Simulation summary

DFT (r2SCAN) predicts that substitutional As on the Ga site at the Ga-core vacancy-type Frank partial in gallium arsenide (F-43m) (1/3⟨111⟩ partial dislocation, line along ⟨110⟩, fault in the (111) plane, core configuration of lowest energy found, periodic images of the defect 16.0 Å apart along the line) (remark: this method missed its lab check in Si) has a binding energy to the dislocation (positive = attractive) for a mid-gap Fermi level, charge state 0 at the core and +1 in the bulk of 1.89 eV, an E_b to the dislocation (q = +2, E_b > 0 attractive) of 1.35 eV and an E_b to the dislocation (q = 0, E_b > 0 attractive) of 2.02 eV.